Calculated properties

Task: estimate the PW6B95-D3(BJ)//ωB97X-D3(BJ) result for the gas-phase reaction Si(CH3)3(OCH3) + Si(NH2)4 → Si(CH3)3(NH2) + Si(NH2)3(OCH3) (second reactant: a molecular model of an amino group; surface modeled: silicon nitride) (remark: not checked against measurements).
Answer: 298 K reaction enthalpy 2.8 kJ/mol

Task: estimate the B2GP-PLYP-D3(BJ)//ωB97X-D3(BJ) result for the gas-phase dissociative ionization e⁻ + MeCN → CN⁺ + CH3 + 2 e⁻ (parent molecule: acetonitrile) (remark: this method's mean absolute error is over its lab check's limit).
Answer: E_th (thermochemical, 0 K) 19.39 eV

Q: What does HSE give for substitutional Sn on an In site near the amorphous HfO₂/amorphous In₂O₃ interface (d_int = 3.0 Å (in a-In₂O₃, from interface #1)) (remark: one site in one model; the glass itself may hold the carrier; includes a wider rearrangement of the stack; this method missed its lab check)?
A: The trap energy E_T − E_V for the +3/+1 transition, with respect to the a-In₂O₃ valence band is 1.19 eV.

Q: What does PBE0-D3(BJ)//ωB97X-D3(BJ) give for the gas-phase dissociative ionization e⁻ + InH2(OEt) → InH2 + OEt⁺ (rearranged) + 2 e⁻ (remark: not checked against measurements)?
A: The E_th (thermochemical, 0 K) is 9.51 eV.

Task: estimate the scalar-relativistic LDA result for an isolated neutral Ge–Pt atom pair (ΔE = E_pair − ΣE_atom, lowest electronic state identified) (remark: not checked against measurements).
Answer: V(r = 0.35 Å) 8580.1 eV, V(r = 0.4 Å) 5865.9 eV, V(r = 0.45 Å) 4137.6 eV, V(r = 0.5 Å) 2963.7 eV, V(r = 0.6 Å) 1547.8 eV and V(r = 0.7 Å) 857.4 eV

Q: What does transition-state theory on rev-vdW-DF2//r2SCAN+rVV10 give for the reaction TaCl5 → TaCl2* + Cl* + Cl* + Cl* (in which further bonds part too) on bare Mo(110) (1.12 nm² cell, gas at 10 Pa) (remark: this method missed its lab check on sticking probabilities; a higher saddle may lie on the way; an upper limit; no saddle was found)?
A: The base-10 logarithm of the reactive sticking coefficient, 250 °C is 0.0.

Q: What does GGA-PBEsol give for anatase TiO2 with 2 Y for Ti and 2 interstitial H in 8 formula units (lowest arrangement found, stress-free, space group P1, the ideal anatase cell's axes a ≤ b, single domain at 0 K and fixed strain) (remark: the same calculation in r2SCAN+rVV10 missed its lab check; the anatase cell is partly reconstructed)?
A: The a-axis large-signal dielectric constant κ for a ±1 MV/cm field swing is 53.5, the P_ind at 1 MV/cm along the less polarizable of +a and −a is 4.63 μC/cm2, the energy storage density (ESD) at 1 MV/cm in the stiffer of the ±a directions is 2.31 J/cm³, the field-induced polarization along a at 1 MV/cm (softer sense) is 4.67 μC/cm2 and the a-axis stored energy density U at 1 MV/cm for the softer polarity is 2.33 J/cm³.

Task: estimate the rev-vdW-DF2 result for a single Rh adatom on bare C54-TiSi2(001) (remark: the same calculation in r2SCAN+rVV10 missed its lab check on barriers; the adatom is metastable, as it's lower once it enters or rearranges the surface; it may sink or react before it hops; the thin slab distorts; the surface is metastable, as it has a lower form).
Answer: minimum activation energy for surface diffusion by hopping 0.525 eV and ΔE_hop, second easiest direction 0.553 eV

Task: estimate the rev-vdW-DF2 result for gaseous AlC3H8N, the monomer of Al6(C3H7N)6H6 (C3H7N has SMILES CC(C)[N-2]) (from the crystal with space group P-1, 4 formula units per primitive cell).
Answer: total dipole moment μ_tot 1.09 D

Q: What does r²SCAN give for O-site N with added H close to the a-HfO₂/a-InGaZn₄O₇ interface (d_int = 6.7 Å (in a-InGaZn₄O₇, from interface #1)) (remark: one site in one model; includes a wider rearrangement of the stack; the passivant doesn't stay bonded at the defect; its depth differs with its charge; not checked against measurements)?
A: The hydrogen binding energy with respect to interstitial H 5.8 Å into amorphous InGaZn₄O₇ (positive = bound), Fermi level at the valence-band maximum of amorphous InGaZn₄O₇ is 0.47 eV.

Task: estimate the ωB97X-D3(BJ) result for gaseous GaCl2(NH3)⁺ (singlet, cation of: amminedichlorogallium).
Answer: center-to-ligand Ga-Cl separation 2.066 angstrom, R_Ga–N 2.013 angstrom, Cl–Ga–Cl valence angle 140 degrees and Cl–Ga–N angle 110 degrees

Q: What does r²SCAN give for 7.6×10²⁰ cm⁻³ As-doped SiC (polytype 3C, F-43m, Si-site dopant fraction 1.56%) (non-SOC calculation, ordered array of neutral impurities, host at its undoped r2SCAN lattice constants) (remark: not checked against measurements)?
A: The energy shift of the top of the valence band on doping, with the cores of the host atoms lined up is -0.025 eV, the spectral weight retained by the valence band edge is 99 %, the As character at the top of the valence band is 0.2 %, the CBM shift upon doping, with host-core alignment is -0.036 eV, the remaining spectral weight at the bottom of the conduction band is 100 % and the As contribution to the conduction band minimum is 2.1 %.

Q: What does a collision-limit estimate on PBE0-D3(BJ) give for the gas-phase reaction Si(NH2)4 → Si(NH2)3 + NH2 (remark: not checked against measurements)?
A: The log10 of the upper limit to the high-pressure-limit rate constant (s⁻¹) at 200 °C is -30.3, the log10 of the upper limit to the high-pressure-limit rate constant (s⁻¹) at 300 °C is -21.6 and the log10 of the upper limit to the high-pressure-limit rate constant (s⁻¹) at 400 °C is -15.5.

Q: What does transition-state theory on rev-vdW-DF2//r2SCAN+rVV10 give for the reaction O-H* + HfCp(NMe2)3 → O-Hf(C5H5)(NMe2)2* + HNMe2 (HfCp(NMe2)3 = (cyclopentadienyl)tris(dimethylamido)hafnium) at a full inhibitor layer of hexafluoroacetylacetone (enol) (bound by Hhfac + OH* → C5HO2F6* + H2O; 2.5 per nm²) on a-HfO₂ slab with 6.7 surface OH per nm² (1.19 nm² supercell, gas pressure 10 Pa) (remark: not checked against measurements; from a constrained structure, not a true saddle; one patch of a glass that a learned potential made; with estimated vibrations)?
A: The log10 of the surface reaction rate constant relative to the adsorbed state, k in s⁻¹, T = 250 °C is -39.0.

Task: estimate the binary-encounter-Bethe (BEB) theory on Hartree-Fock orbitals with an ωB97M-V threshold result for gaseous ZrCl2Br (name: bromodichlorozirconium) (remark: not checked against measurements; Hartree-Fock's electronic state may differ from DFT's).
Answer: total electron-impact ionization cross section Q_ion(10 eV) 0.223 Å², total electron-impact ionization cross section Q_ion(12 eV) 0.449 Å², total electron-impact ionization cross section Q_ion(15 eV) 2.22 Å², total electron-impact ionization cross section Q_ion(20 eV) 5.93 Å², total electron-impact ionization cross section Q_ion(30 eV) 10.3 Å² and total electron-impact ionization cross section Q_ion(50 eV) 13.4 Å²

Q: What does RPBE on rescaled r2SCAN geometries give for a free-standing 1.43 nm thick (111) film of Au [Fm-3m] (6 atomic layers) (remark: this method missed its lab check on elements' work functions)?
A: The electron work function is 5.00 eV.

Q: What does HSE06 on r2SCAN geometries give for an O atom (bonded to 3 Ga; 3.81 Å from the defect) (the higher in coupling of 2 such) at interstitial H (charge +1; as a hydroxyl; nearest metals Ga at 2.3 Å, Ga at 2.4 Å, Ga at 2.5 Å, Ga at 2.7 Å and Ga at 3.1 Å) in non-crystalline Ga₂O₃ (remark: such values missed their lab check; a learned potential made the glass)?
A: The ¹⁷O quadrupolar coupling constant C_Q is 5.89 MHz.

Q: What does HISS give for Se-decorated O vacancy near the interface of amorphous Al₂O₃ on amorphous InGaZnO₄ (d_int = 0.6 Å (in a-Al₂O₃, from interface #1)) (remark: one site in one model; includes a wider rearrangement of the stack; the same calculation in HSE06 missed its lab check)?
A: The trap energy E_T − E_V for the +2/0 transition, with respect to the a-InGaZnO₄ valence band is 2.82 eV.

Task: estimate the r2SCAN+rVV10 result for the reaction HCl(g) → HCl(surface, split or whole) on SiO₂(0001) (α-quartz, 9.7 geminal silanols per nm² as prepared) after adsorption of HCl to a coverage of 1.4 per nm² (cell area 1.44 nm²) (remark: not checked against measurements).
Answer: mean energy change of the reaction on going from zero to this coverage -0.32 eV and mean energy of reaction for raising the coverage from 0.7 per nm² to this value -0.32 eV

Q: What does GGA-PBEsol give for polar o-HfO₂ with 6.25% of the cations replaced by In and 1.56% of the O sites left vacant as compensation ((111) film, 0% biaxial strain, Hf₃₀In₂O₆₃ SQS cell, single domain, axis 1 = long axis, axis 3 ∥ P (fluorite reference)) (remark: not checked against measurements)?
A: The piezoelectric constant e33 is -1.18 C/m², the piezoelectric constant e31 is -1.42 C/m², the piezoelectric constant e32 is -1.21 C/m², the piezoelectric constant e15 is -0.15 C/m² and the piezoelectric constant e24 is 0.63 C/m².

Q: What does dielectric-dependent range-separated hybrid r2SCAN give for isolated gold adatom on an unsupported 2H-WS₂ monolayer (remark: such values missed their lab check)?
A: The trap level E_t − E_v (0/+) is 0.73 eV, the trap depth E_c − E_t (0/+) is 2.19 eV, the charge-state transition energy E(+1/0) on the absolute vacuum scale is -5.70 eV, the trap level E_t − E_v (-/0) is 2.53 eV, the trap depth E_c − E_t (-/0) is 0.40 eV and the charge-state transition energy E(0/-1) on the absolute vacuum scale is -3.90 eV.

Task: estimate the r²SCAN result for an O atom (bonded to 3 In and 1 Zn; 3.84 Å from the defect) at interstitial H (charge -1; as a hydroxyl; nearest metals Zn at 2.5 Å, In at 2.6 Å, In at 2.8 Å, In at 2.9 Å and In at 2.9 Å) in amorphous In-Zn oxide (In:Zn = 5:1) (remark: such values missed their lab check; a learned potential made the glass; it may ionize in a larger cell; metals trap two of the electrons, and in HSE06 such forms are almost never as stable as charge +1; includes a lasting rearrangement of the glass).
Answer: ¹⁷O quadrupolar coupling constant C_Q -1.78 MHz and quadrupole asymmetry parameter η 0.42

Q: What does GGA-PBEsol give for the band of the antisymmetric Si-H stretch of SiH2 bonded to Ge and Si (one mode per cell) at the reacting site before the step SiH2* → SiH* + H* (bridging neighbouring atoms of two dimers in one row (Si and Ge)) on otherwise unpassivated Si(001)-2×1 surface (simulation cell of 2.4 nm²) (remark: not checked against measurements)?
A: The IR intensity per cell with the field normal to the surface is 34 km/mol.

Task: estimate the r2SCAN with a full core hole result for an O atom (neighbours Ga at 1.87 Å (which has 4 O), Ga at 1.91 Å (6 O), In at 2.06 Å (6 O)) in amorphous In-Ga oxide (In:Ga = 1:1) (defect-free, quenched sample 3, 1 eV broadening, energy scale calibrated to ZnO's measured peak) (remark: not checked against measurements; a learned potential made the glass).
Answer: oxygen K-edge photoabsorption cross section at peak 1 of 3 1.06 Mb, O K-edge XANES peak height (absolute cross section, 2nd of 3 peaks) 0.79 Mb and O K-edge XAS peak height (absolute cross section, 3rd of 3 peaks) 0.73 Mb